Simulation summary

Formula & Symmetry & System & Functional & Remark & Result \\
\hline
CsCl-type RuAl(110) / MnP-type NiSi(010) junction & - & lower crystal first, 9:4 ratio of surface cells, max. strain 2%, 9° between close-packed directions of adjacent crystals & r²SCAN & this method missed its lab check; an idealized interface; it has moments that may be an artifact; a lower structure may exist & work of adhesion per unit area for NiSi atop RuAl 4.17 J/m^2 \\
V_OH defect (one H inside an O vacancy) in a-In-Ga-Zn-O with In:Ga:Zn = 4:2:3 & - & q = +1, H–Ga = 1.64 Å, H–In = 1.92 Å, nearest O at 2.66 Å from H & r²SCAN & a learned potential made the glass; this method's wavenumbers just missed their lab check & top harmonic frequency among the H vibrations 1677 1/cm; Bader net charge on hydrogen -0.45 e \\
m-HfO2 (P21/c) with 12.5 cat.% Si clustered on adjacent cation sites & - & supercell of Hf28Si4O64, σ_ij = 0 for all components & r²SCAN+rVV10 & the monoclinic phase is strongly distorted & mean static dielectric constant at fixed strain 22.6; smallest principal component of the clamped static dielectric tensor 15.7; middle principal static relative permittivity at fixed strain 18.7; largest principal static dielectric constant at fixed strain 33.5 \\
polar o-ZrO2 with 3.12% of the cations replaced by Sr and 1.56% of the O sites left vacant as compensation & - & (001) thin film, in-plane biaxial strain +2%, one Zr31SrO63 quasirandom supercell, homogeneous ferroelectric switching along the Pbcm path in which O²⁻ penetrates the cation planes & r²SCAN+rVV10 & this method missed its lab check; real films switch at far lower fields & E_c,int from the path's maximum slope, forward direction 14.1 MV/cm; homogeneous-switching coercive field from the path's steepest slope, backward 14.1 MV/cm \\
interstitial hydrogen in amorphous indium gallium oxide (In:Ga = 1:5) & - & 180-atom cell, configuration 8, Fermi energy at the conduction band edge, ½H2 reference & DD-PBE0 & a learned potential made the glass; the activation energy is too high, to judge by measurements & formation energy of the most stable site plus percolation barrier for migration, charge +1 1.28 eV \\
otherwise hydrogen-terminated Si(110) surface & - & reaction AsCl3(g) → AsCl2* + Cl* (dissociative adsorption) at two bonded surface atoms (bare Si and bare Si), surface cell area 1.25 nm² & RPBE//r²SCAN+rVV10 & not checked against measurements & adsorption energy prior to reaction, negative for binding 0.18 eV; reaction energy from separated reactants to product -1.88 eV \\
TiN(100) surface without adsorbates & - & reaction SiH(NMe2)3 → SiH(NMe2)2* + NMe2* (dissociative adsorption), surface cell area 1.16 nm² & r²SCAN+rVV10 & this method missed its lab check on barriers; its electronic state is in doubt & activation barrier from the adsorbed state 0.21 eV; energy of the transition state above the separated reactants -1.18 eV; reverse barrier 0.07 eV; ΔE‡_overall, largest rise from any state to a subsequent one 0.21 eV \\
the reaction SiOH* → OH* + Si* on Mo/Si-terminated tetragonal MoSi2(110) & - & - & RPBE//rev-vdW-DF2 & not checked against measurements & ΔE of reaction with adsorbates at infinite separation 0.21 eV \\
N on O's site in amorphous In-Ga-Zn oxide (In:Ga:Zn = 3:1:1) & - & at an O site originally bonded to Ga at 1.83 Å, In at 2.07 Å, In at 2.20 Å & HSE06 (relaxed in HSE06) & a learned potential made the glass; not checked against measurements, and a related check on crystals missed; the RPA puts such levels lower in energy; one site in one model & (+1/-1) thermodynamic transition level below the conduction band edge 0.42 eV \\
Cu & Fm-3m, cubic & free-standing 0.89 nm thick (100) film, conduction along [001] at 300 K, 5 atomic planes thick & PBEsol on rescaled r²SCAN geometries & not checked against measurements & G_ball/W 12.1 G₀/nm; ballistic Landauer conductance per cross-sectional area G/A 1.05 ×10¹⁵ S/m²; per-area ballistic conductance ratio (G/A)/(G/A)_bulk 0.942; σ/σ_bulk (same constant τ) 0.891 \\
dangling bond on an In atom bonded to two As and one O, close to the interface of In-terminated InAs(001) with HfO2 & - & 0.3 Å into the InAs from interface 1, the upper cation-terminated (001) face of InAs against HfO2, total charge 0, reaction: In• + HF → In-F + H & r²SCAN + transition-state theory with a kT/h prefactor & one path at one site in one model; the released atom ends up bonded, not free; not checked against measurements & log10 of the forward rate constant (s⁻¹) from the ZPE-corrected barrier at 125 °C 9.7; log10 of the forward rate constant (s⁻¹) from the ZPE-corrected barrier at 400 °C 11.2; log10 of the reverse-reaction rate per second with zero-point vibrational energy correction, 125 °C 3.9; log10 of the reverse-reaction rate per second with zero-point vibrational energy correction, 400 °C 7.8 \\
alpha-Al2O3 & R-3c, rhombohedral & sodium interstitial & DD-RSH-CAM & a lower state may be missing; a further charge may be stable; this method missed its lab check & highest stable charge state 1 e; lowest thermodynamically stable charge state 0.00 e \\